First-principles data

rhombohedral cadmium orthoborate in R-3c by r2SCAN → magnetic moment 0.00 μB/atom
monoclinic Ba<sub>3</sub>MoS<sub>6</sub> in Cm by r2SCAN → magnetic moment 0.00 μB/atom
cubic ScRhCu<sub>2</sub> in F-43m by r2SCAN → magnetic moment 0.00 μB/atom
monoclinic CrTcOF<sub>5</sub> in P2/c by r2SCAN+U → magnetic moment 0.00 μB/atom